Calculated properties

PET-OMat-S (machine-learned potential) predicts that orthorhombic Au3Zn2Al (Cmmm) has an atomic volume of 16.3 A^3/atom.
DFT-PBEsol gives trigonal CSi3 (P3m1) a wavenumber of the lowest-lying optical phonon at the Brillouin zone centre (negative if imaginary) of 66.90 cm^-1.
DFT-PBEsol gives tetragonal Al5P2As3 (I-4m2) (at 3 GPa) a calculated VBM–CBM gap of 1.23 eV.
DFT-r2SCAN gives hexagonal zinc(II) sulfide (under uniaxial strain of -0.8% in the [11-20] direction) a mean phonon thermal conductivity κ_ph at a temperature of 300 K of 37.22 W/m-K, a lattice thermal conductivity perpendicular to the c axis at room temperature of 36.99 W/m-K, a lattice thermal conductivity parallel to c (300 K) of 37.68 W/m-K and a lattice thermal conductivity (κ_xx + κ_yy + κ_zz)/3 at room temperature with one isotope per element of 41.50 W/m-K. Experiment gives unstrained ZnS (wurtzite, P63mc) a thermal conductivity of 27 W/(m K) (in the basal plane). Experiment gives unstrained ZnS (zincblende, F-43m) a thermal conductivity of 26.4 W/(m K) (273 K, natural mineral) and a thermal conductivity of 0.26 W/(cm K) (300 K).
r²SCAN-L predicts that TaRhCoZn (I-4m2) (at 5 GPa) has an electronic density of states near the Fermi level (within about 0.2 eV) of 0.364 states/eV per atom and a Fermi-surface average of v_F of 5.225 10⁵ m/s.
TM gives cubic Ba3InO (Pm-3m) (under biaxial strain of +3% in the (001) plane, other dimensions fixed) an electronic density of states near the Fermi level (within about 0.2 eV) of 1.014 states/eV per atom and a half-trace of the in-plane stress tensor (compression negative) of 1.964 GPa.
DFT-HSE06 predicts that orthorhombic GaAl5P6 (Pmm2) has a calculated smallest direct gap of 2.297 eV.
DFT-r2SCAN gives tetragonal WRuCu2 (I4/mmm) a ΔH_f of 0.25 eV atom⁻¹.
SG4 predicts that monoclinic Ca2Zn3Al (Cm) has a ΔH_f of -0.26 eV atom⁻¹.
PBEsol+DMFT gives BaRh2AsP (I4mm) a maximum PM-phase persistent d-shell moment of 0.086 Bohr magnetons, a largest equal-time local magnetic moment of any d shell of 1.208 Bohr magnetons and a quasi-particle mass in units of the bare band mass of 1.068.
DFT-r2SCAN gives rhombohedral BiP3 (R3) a calculated VBM–CBM gap of 0.82 eV.
DFT-PBEsol predicts that KTl2InBr4 (P2/m) (-0.8% biaxial strain in the (100) plane) has a calculated VBM–CBM gap of 1.51 eV.
PBEsol+DMFT gives orthorhombic CsCoS2 (Immm) a maximum PM-phase persistent d-shell moment of 0.683 Bohr magnetons, a largest equal-time local magnetic moment of any d shell of 1.669 Bohr magnetons and a quasi-particle mass in units of the bare band mass of 1.648.
DFT-r2SCAN gives hexagonal Nb2Si (P6_3/mmc) (constrained to the Hf2Si lattice) an electronic density of states near the Fermi level (within about 0.2 eV) of 0.875 states/eV per atom, a ħω_p (directional average) of 4.490 eV, an ab-plane unscreened plasma frequency of 4.523 eV, an ω_p ∥ c of 4.424 eV, a ⟨ρλ⟩ (orientational average) of 10.47 10⁻¹⁶ Ω m² and a ρ_0λ within the basal plane of 9.416 10⁻¹⁶ Ω m².
rVV10 gives hexagonal MoNbS2Se2 (P-6m2) (constrained to the MoVS2Se2 lattice) a wavenumber of the lowest-lying optical phonon at the Brillouin zone centre (negative if imaginary) of 28.08 cm^-1.
rVV10 predicts that orthorhombic Sr2Ag2Al (Immm) has a ΔH_f of -0.31 eV atom⁻¹.
DFT-HSE06 predicts that Ca3MgCu2 (P4/mmm) (+0.5% biaxial strain in the (100) plane) has a calculated VBM–CBM gap of 0.00 eV.
DFT-PBEsol predicts that trigonal Al2AsSb (P3m1) has an atomic volume of 25.9 A^3/atom.
TASK gives In2GaAlO6 (P-6m2) (remark: doubtful) a hole effective mass m_h* harmonically averaged over directions of 2.009 mₑ.
HSEsol predicts that tetragonal In2Ga2AsSb3 (P-4m2) (constrained to the In2Al2AsSb3 lattice) (remark: without LO-TO splitting) has a highest phonon wavenumber at q = 0 (without LO–TO splitting) of 225 cm^-1.
N12 predicts that tetragonal Ag2ZnTiTe4 (I-4) has a calculated VBM–CBM gap of 0.48 eV.
Stillinger-Weber (force field) predicts that monoclinic CdHgZn2Te4 (Cm) (under uniaxial strain of +2% in the [100] direction) has an atomic volume of 31.2 A^3/atom.
DFT-HSE06 predicts that hexagonal perovskite Ba5Ta4O15 (under uniaxial strain of +1.6% in the [1-100] direction) has a calculated smallest direct gap of 4.637 eV, a ΔE vs. the undeformed cell of 2.191 meV/atom and a longitudinal stress in uniaxial tension (+) or compression (−) of 3.006 GPa.
DFT-PBEsol predicts that NiCuP2 (P-3m1) has a calculated VBM–CBM gap of 0.00 eV.